DFT results

crystal & system & functional & resulting in-plane strain in the transverse direction [%] \\
\hline
SnHfSe4 & two-dimensional crystal, uniaxial ε = -1% along the shortest lattice translation & GGA-PBE & 0.236 \\
YCI & sheet, +4.5% uniaxial strain in its plane, at right angles to a shortest lattice vector & DFT-LDA & -0.478 \\
ordered ZrSnS0.5Se3.5 & two-dimensional crystal, uniaxial strain εyy = -1.2%, y in-plane and ⊥ shortest lattice vector & GGA-PBEsol & 0.485 \\
BiSb3Se2Te4 & sheet, -0.8% uniaxial strain in its plane, at right angles to a shortest lattice vector & GGA-PBEsol & 0.192 \\
ZrPtS2Se2 & sheet, +4.5% uniaxial strain along a shortest lattice vector & r2SCAN meta-GGA & -1.115 \\
antimony oxysulfide & two-dimensional crystal, uniaxial strain εyy = +2.4%, y in-plane and ⊥ shortest lattice vector & r2SCAN meta-GGA & -0.341 \\
ordered W0.5Mo0.5S2 & two-dimensional crystal, uniaxial strain εyy = +3%, y in-plane and ⊥ shortest lattice vector & GGA-PBEsol & -0.592 \\
ReMoS4 & two-dimensional crystal, uniaxial ε = +0.5% along the shortest lattice translation & GGA-PBEsol & -0.096 \\